Simulation summary

Task: estimate the DFT-HSE06 result for Sr2CuO2Br2 (I4/mmm, no. 139).
Answer: calculated band gap 2.69 eV

Q: What does DFT-HSE06 give for K3SnAs3 (Cm, no. 8)?
A: The calculated band gap is 0.00 eV.

Task: estimate the DFT-HSE06 result for La2AgCuO2Te2 (P-4m2).
Answer: calculated band gap 2.44 eV

Task: estimate the DFT-HSE06 result for Ce2PrNd3N6 (C2/m) (remark: 4f levels left out).
Answer: calculated band gap 0.00 eV